Computed values

According to harmonic transition-state theory on rev-vdW-DF2, Ru(CO)5(a) → Ru(CO)4(a) + CO(a) on Ru(0001) precovered with 7.5 × 10¹⁴ NH/cm² (surface cell area 1.59 nm²) (remark: this method missed its lab check on clean surfaces' barriers; a ligand is bound by another atom than usual; an adsorbed state may be short-lived; it may split as it lands; the layer has a lower arrangement that the search missed; may be too fast, as any rise to the separated fragments isn't counted) has a log10(k_f/s⁻¹) at 200 °C of 12.1, a log10(k_f/s⁻¹) at 300 °C of 12.2 and a log10(k_f/s⁻¹) at 400 °C of 12.3. According to harmonic transition-state theory on r2SCAN+rVV10//rev-vdW-DF2, the reaction Rh(acac)(cod)* + O* → Rh(cyclo[CH2CH2CHCHCH2CHCHCH])(acac)* + OH* on Rh(211) precovered with 7.9 O per nm² (1.78 nm² cell, acac: acetylacetonate, cod: 1,5-cyclooctadiene) (remark: the same calculation in rev-vdW-DF2 missed its lab check on clean surfaces' barriers; the surface itself rearranges; the layer rearranges into a higher form than its reference, and a lower one may exist; the slab's lower magnetic state isn't used; may be too fast, as any rise to the separated fragments isn't counted) has a 200 °C forward rate constant per site at unit coverages, log10(k/s⁻¹) of -6.3, a 300 °C forward rate constant per site at unit coverages, log10(k/s⁻¹) of -2.9 and a 400 °C forward rate constant per site at unit coverages, log10(k/s⁻¹) of -0.4. According to harmonic transition-state theory on RPBE//rev-vdW-DF2, the reaction Ir(hfac)(CO)2* + O* → Ir(hfac)(CO)* + CO2* on Ir(111) precovered with 5.0 O per nm² (1.61 nm² cell, hfac: hexafluoroacetylacetonate) (remark: the barrier may be far too high, as the path may not begin at the reactant's lowest pose; the barrier may be too low, as DFT didn't follow the whole path; DFT didn't follow the whole path; may be too fast, as any rise to the separated fragments isn't counted) has a 200 °C forward rate constant per site at unit coverages, log10(k/s⁻¹) of -8.2, a 300 °C forward rate constant per site at unit coverages, log10(k/s⁻¹) of -4.4 and a 400 °C forward rate constant per site at unit coverages, log10(k/s⁻¹) of -1.8. According to harmonic transition-state theory on rev-vdW-DF2, the reaction MoO2(acac)2* → MoO2(CH3C(O)CC(CH3)O)(acac)* + H* on Mo(110) precovered with 4.6 H per nm² (1.75 nm² cell, acac: acetylacetonate) (remark: this method missed its lab check on clean surfaces' barriers; an adsorbed state may be short-lived; may be too fast, as any rise to the separated fragments isn't counted) has a log10(k_f/s⁻¹) at 200 °C of 7.0, a log10(k_f/s⁻¹) at 300 °C of 8.1 and a log10(k_f/s⁻¹) at 400 °C of 8.8.